According to HSE06 on r2SCAN geometries, As_Si at the Si core of the 90° Shockley partial dislocation in SiC (No. 216) (Burgers vector 1/6⟨112⟩, line along ⟨110⟩, glide plane (111), core structure: glide set, with the double-period reconstruction, one defect per 12.3 Å of line) (remark: the same calculation in r2SCAN missed its lab check in Si) has a defect–dislocation binding energy for q = +1, positive for attraction of 0.86 eV. According to r2SCAN, substitutional Ru on the Si site at the 90° Shockley partial dislocation in Si (No. 227) (Burgers vector 1/6⟨112⟩, line along ⟨110⟩, glide plane (111), core structure: glide set, with the double-period reconstruction, one defect per 15.4 Å of line) (remark: this method missed its lab check) has a dislocation binding energy for a Fermi level 0.07 eV above the valence band maximum, positive if attractive of 0.21 eV and a dislocation binding energy for a Fermi level 0.59 eV above the valence band maximum, positive if attractive of 0.45 eV.